Simulation summary

Crystal	Space group	System	Method	Remark	Result
Rb3GaF6	P-1	Co_Ga, 1 in 4	WC	-	net spin moment of the cell 4 μB; largest spin moment on one atom 3.079 μB
Na2US3	C2/m	(010) surface, 5.9 Å film	r2SCAN	doubtful: it includes the strain energy of another functional's geometry	surface energy 1.29 J/m²